Task: estimate the GFN1-xTB (tight binding) result for trigonal PtMoS4 (platinum molybdenum sulfide) in P-3m1 (remark: doubtful: it relaxed to a cell whose proportions differ from the given one's by over 8%).
Answer: volume 17.4 Å³/atom

Task: estimate the SevenNet-0 (machine-learned potential) result for ReMoO6 in P4mm.
Answer: volume 14.2 Å³/atom

Task: estimate the rev-vdW-DF2 result for CoNiGeSi in Pmm2 (-1% biaxial strain in the (100) plane) (remark: doubtful: it relaxed to a cell whose proportions differ from the given one's by over 8%).
Answer: volume 12.3 Å³/atom

Task: estimate the DFT-r2SCAN result for cubic Al4SbAs3 in P-43m (+0.75% (001) biaxial strain).
Answer: volume 24.6 Å³/atom

Task: estimate the DFT (LDA) result for rhombohedral Cd2AsF in R-3m (external pressure of 10 GPa).
Answer: volume 15.3 Å³/atom

Task: estimate the PBE+D3(BJ) result for trigonal TaWS2Se2 in P3m1.
Answer: volume 19.3 Å³/atom

Q: What does MACE-MPA-0 (machine-learned potential) give for trigonal Ta4TiNbC2N4 in P3m1?
A: The volume is 10.9 Å³/atom.

Q: What does DFT-r2SCAN give for tetragonal Pb2SeTe in P4/mmm?
A: The volume is 32.3 Å³/atom.